Calculated properties

We ran r2SCAN on O vacancy near the amorphous La$_2$O$_3$/amorphous SiO$_2$ interface (2.4 Å into the amorphous La2O3 from interface 1, at a site bonded to 3 La) (remark: one site in one model; shallow levels aren't counted; a charge that is stable in HSE06 wasn't tried in r2SCAN; a lower structure may be missing) and found that its stable defect charge at E$_F$ − E$_V$ = 0, with E$_V$ that of a-La$_2$O$_3$ is 2 e and its equilibrium charge state at E$_F$ = E$_C$ in a-La$_2$O$_3$ is 0.00 e.